Compound & Symmetry & Case & observed & Theory & Remark & Result \\
\hline
4H-ZnS & P63mc & started as P63mc (form 2) & ZnS (phase not stated): formation enthalpy -1.065 eV/atom (298 K) & DFT-PBEsol & - & formation energy -0.8 eV per atom \\
gray selenium (Se) & - & - & a = 4.35, c = 4.96 Å (hexagonal (gray, γ), 291 K), density 4.8 g/cm³ (hexagonal, 300 K) & PBE+D3(BJ) & - & length of lattice vector a 4.059 angstrom; c-axis lattice parameter 5.136 angstrom; density ρ 5.367 g/cm³; mean nearest-neighbor separation 2.445 angstrom; minimum distance from Se to its nearest neighbors 2.445 angstrom; distance from Se to its farthest first-shell neighbor 2.445 angstrom \\
W3Li2O9 & P-3m1, no. 164 & - & - & PET-OMAD-S (machine-learned potential) & - & V/N 12 Å^3/atom \\
Sr2Cu3O4I2 & I4/mmm & - & - & DFT-PBE & doubtful & magnetic moment per atom 0.0 μB per atom \\